First-principles data

## (101)-oriented alpha-cristobalite SiO2 with a silanol number of 4.9 OH/nm2 (all single silanols), reaction O-Sn(NMe2)3* + H2O2 → O-Sn(NMe2)2(OOH)* + HNMe2 (co-reactant's ligand exchange; following O-H* + Sn(NMe2)4 → O-Sn(NMe2)3* + HNMe2; the grafted Sn is bonded to one O of the surface), A_cell = 1.63 nm²
rev-vdW-DF2//r²SCAN+rVV10 results
remark: r2SCAN+rVV10 missed its lab check on barriers
ΔE‡ relative to the adsorbed reactants: 0.14 eV
E_TS relative to the separated reactants: -0.77 eV
E(TS) − E(adsorbed products): 0.36 eV
effective barrier with desorption included (largest climb from any state to a later one along the reaction path): 0.86 eV